Q: What does DFT (PBEsol) give for ZrTi$_2$AlIn$_2$ [I4/mmm]?
A: The formation energy is -0.32 eV per atom.

Q: What does DFT (PBEsol) give for Ni5SnSb [P4/mmm]?
A: The bulk modulus is 166 GPa.

Task: estimate the r2SCAN meta-GGA result for Cs2PbBrI3 [Immm] (-0.8% biaxial strain in the (001) plane) (remark: without LO-TO splitting).
Answer: highest zone-center phonon frequency 103 cm⁻¹

Q: What does HSE06 hybrid DFT give for Ba2ZnO3 [Immm]?
A: The computed band gap is 2.17 eV.

Q: What does PET-OMat-S (machine-learned potential) give for Ba$_2$MnZn$_2$As$_2$O$_2$ [I4/mmm] (remark: without LO-TO splitting)?
A: The highest zone-center phonon frequency is 410 cm⁻¹.

Task: estimate the DFT (PBEsol) result for MnAu$_2$Ga [Fm$\bar{3}$m] (+1.2% uniaxial deformation along [110]) (remark: doubtful: the k-mesh, or the interpolation on it, may be too coarse).
Answer: uniaxial stress, positive in tension -0.145 GPa

Task: estimate the HSE06 hybrid DFT result for CsKPdI$_2$Cl$_2$ [P2/m].
Answer: highest zone-centre vibration of the computed cell 315.1 cm⁻¹

Q: What does r2SCAN meta-GGA give for La2GaCu3O6 [C2/m]?
A: The hole mass (harmonic mean over directions) is 2.613 m_e and the highest zone-centre vibration of the computed cell is 677.2 cm⁻¹.

Q: What does DFT-LDA give for Ni2Co3 [I4/mmm]?
A: The formation energy is 0.14 eV per atom.

Task: estimate the optPBE-vdW result for Ba2AlNbO6 [Fm-3m].
Answer: volume 13.0 Å³ per atom

Task: estimate the SevenNet-0 (machine-learned potential) result for gamma-SrRh$_2$As$_2$.
Answer: volume 20.8 Å³ per atom

Q: What does DFT (PBEsol) give for Ba$_2$SrSc [P4mm]?
A: The resistivity times mean free path, ρλ (mean over directions) is 28.68 10⁻¹⁶ Ω m², the resistivity times mean free path, ρλ (in the basal plane) is 28.83 10⁻¹⁶ Ω m², the resistivity times mean free path, ρλ (along c) is 28.40 10⁻¹⁶ Ω m², the Poisson's ratio (Hill average) is 0.226, the longitudinal speed of sound in a polycrystal is 2.638 km/s and the transverse speed of sound in a polycrystal is 1.569 km/s.